Calculated properties

Crystal  Space group  Case  Theory  Remark  Formation energy E_f [eV]
tetragonal Cd1 Cl1 F2 Tl1  P4mm  V_Cd⁰, pure-element reservoirs, 30-atom supercell  rVV10  -  3.90
SiGe3C4  Cm  neutral C vacancy (site 4 of 4), 32-atom cell, from the pure elements  PET-OMat-S (machine-learned potential)  -  2.22
Y5Ag2In  I4/mcm  neutral Y vacancy (14-fold site), 32-atom cell, from the pure elements  BEEF-vdW  doubtful: it includes the strain energy of another functional's geometry  1.39
trigonal Ga1 Hf1 N1 V1  P3̄m1  v_N⁰ (next to 6 V), pure-element reservoirs, 32-atom supercell  PET-OMat-S (machine-learned potential)  -  3.25
trigonal As3 Ge3 La10  P31m  Hᵢ⁰, pure-element reservoirs, 48-atom supercell  HSE  doubtful: it includes the strain energy of another functional's geometry  -1.06
tetragonal Au1 In2 Pd9  P4/mmm  V_In⁰, pure-element reservoirs, 24-atom supercell  r²SCAN  -  3.34
monoclinic Au8 Ba1 Cu4  C2/m  Au_Cu⁰, pure-element reservoirs, 26-atom supercell  r2SCAN+D4  -  -0.02
tetragonal Al4 Mo1 Ti1  I4̄m2  V_Al⁰ (next to 8 Al and 4 Mo), pure-element reservoirs, 48-atom supercell  r2SCAN+SOC  doubtful: it includes the strain energy of another functional's geometry  1.50
hexagonal La5 Pb3 S1  P6₃/mcm  Sᵢ⁰, pure-element reservoirs, 36-atom supercell  PET-OMAD-S (machine-learned potential)  -  -2.45
monoclinic As2 Bi1 Se1 Y4  P2/m  V_Y⁰ (next to 3 As, 2 Bi and 1 Se), pure-element reservoirs, 32-atom supercell  r2SCAN+D3(BJ)-ATM  -  3.60
orthorhombic Al1 Mo1 O8 Sr4  Cmmm  V_O⁰ (next to 1 Al), pure-element reservoirs, 28-atom supercell  HSE  doubtful: it includes the strain energy of another functional's geometry  4.31
orthorhombic Cd1 K2 Sn1  Cmcm  Snᵢ⁰, pure-element reservoirs, 32-atom supercell  GGA-PBEsol  -  0.92